First-principles data

PET-OMat-S (machine-learned potential) gives an atomically thin sheet of W$_2$Mo$_2$Se$_3$STe$_4$ an E$_{mix}$ (reference: WMoS$_2$Te$_2$ and WMoSe$_2$Te$_2$ sheets of the same type) of -0.133 meV per atom.